- a-InGaZnO4 (low density, 5.53 g/cc), O vacancy (charge +1; the missing O was bonded to 3 In and 1 Ga; nearest metals In at 1.8 Å, Ga at 2.0 Å, In at 2.5 Å, In at 2.6 Å and Zn at 3.2 Å): HSE06 (remark: not checked against measurements; a learned potential made the glass) energy above the average of the two neighbouring charge states (positive values indicate a form that is never stable) 0.71 eV
- splitting of CHOH* into co-products CH* and OH* on the (211) face of rhodium: rev-vdW-DF2 (remark: this method missed its lab check) energy barrier for the surface reaction from the adsorbed initial state 0.98 eV